First-principles data

Si, gold-carbon pair (Au_Si–C_Si), charge +1; r²SCAN (remark: such values missed their lab check; one k-point can split like atoms by about 0.3 eV; the frozen core may make Si's shifts 10 to 20% too large); initial-state Si 2p BE shift vs. pristine bulk (one atom at 2.5 Å from the defect center, lower-valued of 2 distinct environments there): 0.56 eV; mean Si 2p BE shift vs. defect-free bulk in the initial-state approximation (2 atoms 2.5 Å from the defect centre, higher-valued of 2 groups at this distance): 0.66 eV; initial-state Si 2p BE shift vs. pristine bulk (one atom at 3.2 Å from the defect center, lower-valued of 2 distinct environments there): 0.74 eV; mean Si 2p BE shift vs. defect-free bulk in the initial-state approximation (2 atoms 3.2 Å from the defect centre, higher-valued of 2 groups at this distance): 0.84 eV; Si 2p ΔBE (initial state, defective minus perfect crystal, 5-atom average at 3.8 Å from the defect center): 0.22 eV; Si 2p ΔBE (initial state, defective minus perfect crystal, 2-atom average at 4.1 Å from the defect center): 0.35 eV
β-Si3N4, titanium-vacancy pair (Ti_Si–V_N), charge +1, on the N site with 3 Si at 1.73 Å; r²SCAN (remark: such values missed their lab check; the frozen core may make Si's shifts 10 to 20% too large); initial-state Si 2p BE shift vs. pristine bulk (one atom, 2.2 Å from defect center): 0.95 eV; initial-state Si 2p BE shift vs. pristine bulk (one atom, 2.3 Å from defect center): 0.88 eV; Si 2p ΔBE (initial state, defective minus perfect crystal, 2-atom average at 3.1 Å from the defect center): 0.42 eV